GGA-PBEsol gives tetragonal HfSn2 (I4/mcm, no. 140) an average volume per atom of 24.5 Å³ per atom.